Simulation summary

Task: estimate the rev-vdW-DF2 with HSE06 band edges result for Co replacing Zr (CoZr) in ordered Hf₀.₅Zr₀.₅O₂ (P1̄, no. 2) (ordered alloy, elemental reference states for all atomic chemical potentials) (remark: not checked against measurements).
Answer: formation energy with Fermi level in mid gap 8.89 eV and most stable charge with Fermi level in mid gap -2 e